First-principles data

When the reaction [S]* + Si2Cl6 → Cl* + [S]Si(SiCl3)Cl2* at a full inhibitor layer of butanethiol (bound by BuSH → C4H9* + S* + ½ H2; 2.7 per nm²) on clean (110) surface of tungsten (in-plane cell area 1.48 nm², pressure of the gas 10 Pa) is calculated with transition-state theory on rev-vdW-DF2//r2SCAN+rVV10 (remark: not checked against measurements; an unconfirmed saddle; with estimated vibrations), the log10 of the surface reaction rate constant relative to the adsorbed state, k in s⁻¹, T = 400 °C is 5.4.

We ran transition-state theory on optB88-vdW//r2SCAN+rVV10 on the reaction N-H* + Ru(PhEt)(Et-chd) → N-Ru(Et-chd)(PhEt·H)* (Ru(PhEt)(Et-chd) = (1-ethyl-1,4-cyclohexadiene)(ethylbenzene)ruthenium) at a full inhibitor layer of acetic acid (bound by AcOH + NH2* → C2H3O2* + NH3; 4.3 per nm²) on amorphous Si₃N₄ film surface with NH₂ and NH site densities of 4.3 and 4.3 nm⁻², respectively (in-plane cell area 1.16 nm², pressure of the gas 10 Pa) (remark: not checked against measurements; crowded by its periodic images; its edge-sharing tetrahedra may be unusually reactive; one patch of a glass that a learned potential made; the slab has a lower form; with estimated vibrations) and found that its log10 of the surface reaction rate constant relative to the adsorbed state, k in s⁻¹, T = 250 °C is -18.1.

When the reaction O-H* + Ru(PhEt)(Et-chd) → O-Ru(PhEt)(Et-chd·H)* (Ru(PhEt)(Et-chd) = (1-ethyl-1,4-cyclohexadiene)(ethylbenzene)ruthenium) at a full inhibitor layer of butylphosphonic acid (bound by BuPO3H2 + OH* → PC4H10O3* + H2O; 3.4 per nm²), less one molecule per cell, on amorphous SiO₂ with 4.1 OH per 100 Å² of surface (in-plane cell area 1.45 nm², pressure of the gas 10 Pa) is calculated with transition-state theory on optB88-vdW//r2SCAN+rVV10 (remark: not checked against measurements; a spectator ligand has slipped on or left its metal; an unconfirmed saddle; one patch of a glass that a learned potential made; the slab has a lower form; with estimated vibrations), the log10 of the surface reaction rate constant relative to the adsorbed state, k in s⁻¹, T = 250 °C is -3.2.

We ran transition-state theory on optB88-vdW//r2SCAN+rVV10 on the reaction HfCp2Cl2 → Hf(C5H5)2Cl* + Cl* (HfCp2Cl2 = dichlorobis(cyclopentadienyl)hafnium) at a full inhibitor layer of bis(dimethylamino)dimethylsilane (bound by SiMe2(NMe2)2 → SiC6H17N2* + ½ H2; 1.9 per nm²) on clean (0001) surface of ruthenium (in-plane cell area 1.57 nm², pressure of the gas 10 Pa) (remark: not checked against measurements; an unconfirmed saddle; its electronic state is in doubt; the inhibitors move aside, over an unknown barrier; with estimated vibrations) and found that its log10 of the surface reaction rate constant relative to the adsorbed state, k in s⁻¹, T = 250 °C is -0.6.

When the reaction [C6H5N]H* + Ru(EtCp)2 → [C6H5N]Ru(EtCp)* + EtCpH (Ru(EtCp)2 = bis(ethylcyclopentadienyl)ruthenium) at a full inhibitor layer of aniline (bound by aniline + OH* → C6H6N* + H2O; 4.2 per nm²), less one molecule per cell, on amorphous HfO₂ with 6.7 OH per 100 Å² of surface (in-plane cell area 1.19 nm², pressure of the gas 10 Pa) is calculated with transition-state theory on optB88-vdW//r2SCAN+rVV10 (remark: not checked against measurements; one patch of a glass that a learned potential made; with estimated vibrations), the log10 of the surface reaction rate constant relative to the adsorbed state, k in s⁻¹, T = 250 °C is -12.5.

We ran transition-state theory on HSE06-D3(BJ)//r2SCAN+rVV10 on the reaction O-[C4H12NSi]* + HfCl4 → O-HfCl3* + [C4H12NSi]Cl at a full inhibitor layer of bis(dimethylamino)dimethylsilane (bound by SiMe2(NMe2)2 + H* → SiC4H12N* + C2H7N; 1.8 per nm²) on amorphous Al₂O₃ with 7.2 OH per 100 Å² of surface (in-plane cell area 1.11 nm², pressure of the gas 10 Pa) (remark: not checked against measurements; an unconfirmed saddle; one patch of a glass that a learned potential made; the slab has a lower form; with estimated vibrations) and found that its log10 of the surface reaction rate constant relative to the adsorbed state, k in s⁻¹, T = 250 °C is -8.0.

We ran transition-state theory on optB88-vdW//r2SCAN+rVV10 on the reaction Ru(EtCp)2 → Ru(EtCp)* + EtCp* (Ru(EtCp)2 = bis(ethylcyclopentadienyl)ruthenium) at a full inhibitor layer of butanethiol (bound by BuSH → C4H9S* + ½ H2; 6.1 per nm²) on clean (111) surface of copper (in-plane cell area 1.48 nm², pressure of the gas 10 Pa) (remark: not checked against measurements; a surface atom is drawn up, over an unknown barrier; from a constrained structure, not a true saddle; its electronic state is in doubt; with estimated vibrations) and found that its log10 of the surface reaction rate constant relative to the adsorbed state, k in s⁻¹, T = 250 °C is -26.9.

We ran transition-state theory on rev-vdW-DF2//r2SCAN+rVV10 on the reaction Ru(dmbd)(CO)3 → Ru(dmbd)(CO)2* + CO* (Ru(dmbd)(CO)3 = tricarbonyl(2,3-dimethylbutadiene)ruthenium) on bare Mo(110) (1.12 nm² cell, gas at 10 Pa) (remark: this method missed its lab check on sticking probabilities; a lower path may exist) and found that its log10 of the surface reaction rate constant relative to the adsorbed state, k in s⁻¹, T = 250 °C is 8.8.

When the reaction [C6H6N]* + RuCp2 → C5H5* + [C6H6N]Ru(C5H5) (RuCp2 = bis(cyclopentadienyl)ruthenium) at a full inhibitor layer of aniline (bound by aniline → C6H6N* + ½ H2; 4.5 per nm²), less one molecule per cell, on TiN(100) (clean surface) (in-plane cell area 1.78 nm², pressure of the gas 10 Pa) is calculated with transition-state theory on rev-vdW-DF2//r2SCAN+rVV10 (remark: not checked against measurements; from a constrained structure, not a true saddle; with estimated vibrations), the log10 of the surface reaction rate constant relative to the adsorbed state, k in s⁻¹, T = 250 °C is -34.7.